crystal & symmetry & case & observed & theory & remark & result \\
\hline
rhombohedral Cu2 Ga1 Pd1 Sc4 & #166 & - & - & LDA (VWN) & - & density of states N(E) averaged over approximately EF ± 0.2 eV 0.774 states/eV per atom \\
tetragonal Sn1 Zr2 & #129 & - & - & r2SCAN & - & bulk modulus B 105 GPa \\
tetragonal Br1 O4 Y3 & #123 & - & - & rSCAN & - & calculated band-gap energy 2.29 eV \\
tetragonal Mn4 Ru1 Zr5 & #123 & using the Nb5Mn4Ru cell parameters & - & LDA & doubtful & magnetic moment per atom 0.00 μB per atom \\
triclinic Ge5 Si1 V2 W1 & #1 & -1.2% [010] uniaxial strain & - & PET-MAD-S 1.6 (machine-learned potential) & - & energy relative to the unstrained structure 1.787 meV/atom; uniaxial tensile stress (negative in compression) -3.425 GPa \\
monoclinic Ag1 Bi2 Li1 Se4 & #10 & - & - & HSE06 & - & calculated band-gap energy 0.86 eV \\
SiNbO4 & I-4m2 & - & - & r2SCAN & - & atomic volume 10.9 Å3/atom \\
tetragonal Co8 Ti1 & #139 & -0.8% [001] uniaxial strain & - & PBEsol+DMFT & - & calculated band-gap energy 0.00 eV \\
monoclinic Cd3 Mg1 S2 Te2 & #6 & - & - & PBEsol & doubtful: the gap is so narrow that the bands may be inverted & hole effective mass (harmonic mean over directions) 0.207 m_0 \\
tetragonal Sb1 Se1 U1 & #129 & - & ordered moment 1.5 μB (ZrSiS type, for U) & LDA (VWN) & - & density of states N(E) averaged over approximately EF ± 0.2 eV 2.281 states/eV per atom; DOS spin polarization near EF 84.19 %; largest atomic spin magnetic moment 2.233 Bohr magnetons \\
orthorhombic C3H20N4O10 & #42 & under 2 GPa pressure & - & vdW-DF3-opt2 & doubtful & hole effective mass (harmonic mean over directions) 5.319 m_0 \\
rhombohedral Hf6 N1 O1 & #148 & - & - & r2SCAN & - & unit-cell parameter a 5.560 Å; c 15.46 Å; D_calc 13.25 g/cm^3; avg. NN distance rNN 2.225 Å; distance from oxygen to the closest atom in its first coordination shell 2.255 Å; largest O–ligand distance in the first coordination shell 2.255 Å \\